Calculated properties

Bi substituting for Ge in Pd2SiGe [Pmc21] (25% Bi) was studied in r²SCAN, where its electronic density of states near the Fermi level (within about 0.4 eV) equals 0.304 states/eV per atom. Phosphorus at the antimony position in ordered AlAs₀.₅Sb₀.₅ [#160] (1 out of 7) was studied in PBEsol, where its unit cell dimension a equals 4.151 Å, its lattice constant c equals 20.38 Å, its avg. dopant–NN distance (4 neighbors) equals 2.388 Å and its relative change in volume per atom equals -2.704 %. The (112̄0) facet of WC-type MoN (5.7 Å thick film) was studied in PBE, where its surface energy σ equals 1.84 J m⁻². TiS₃ [#11] was studied in GFN1-xTB (tight binding) (remark: doubtful), where its bulk modulus K equals 59 GPa. Within SevenNet-0 (machine-learned potential), the (112̄0) facet of CrNaSe₂ [#166] (3.8 Å thick film) is found to have a surface energy σ of 0.32 J m⁻². The (100) facet of VAlO₄ [#119] (7.4 Å thick film) was studied in HSE06, where its calculated band gap equals 2.73 eV. The (101̄0) facet of 4H-SiC (8.0-Å-thick slab passivated with hydrogen) was studied in HSE06, where its calculated Eg (direct) equals 3.767 eV. When bulk SiC (3C, F-43m) is measured, the smallest direct gap is 6.0 eV (298 K). Nitrogen at the oxygen position (site 1 of 2) in WZrLi₂O₆ [#146] (16.7% N substitution) was studied in PBEsol, where its total magnetic moment per cell equals 1 μB and its largest on-site spin moment equals 0.252 μB. The (112̄0) facet of ZnCdPF [#187] (6.1 Å thick film) was studied in PET-MAD-S 1.6 (machine-learned potential), where its surface energy σ equals 0.46 J m⁻². The (010) facet of NbTa₅C₃N₃ [#38] (4.5 Å thick film) was studied in PET-OMAD-S (machine-learned potential), where its surface energy σ equals 3.36 J m⁻². Within PBE, the (112̄0) facet of SnCdTe₃ [#160] (8.7 Å thick film) is found to have an E_vac − E_VBM of 4.79 eV. The (100) facet of PtBaSi₃ [#107] (8.8 Å thick film) was studied in PBEsol (remark: doubtful), where its electronic density of states near the Fermi level (within about 0.2 eV) equals 0.388 states/eV per atom. Within r2SCAN+rVV10, ordered PtGe₀.₅Si₀.₅ [#14] is found to have an electronic density of states near the Fermi level (within about 0.4 eV) of 0.246 states/eV per atom. Within PBE, a neutral Sb interstitial in Al5As4Sb [I-4m2] (30-atom cell, from the pure elements) (remark: doubtful: it includes the strain energy of another functional's geometry) is found to have a formation enthalpy of 4.37 eV. Within PBEsol, the (001) facet of scheelite-type CrYO₄ (8.4 Å thick film) is found to have a vacuum work function of 4.85 eV. Within WC, As substituting for Si in Li15Si4 [I-43d] (1 in 8) (remark: doubtful) is found to have an electronic density of states near the Fermi level (within about 0.4 eV) of 0.186 states/eV per atom.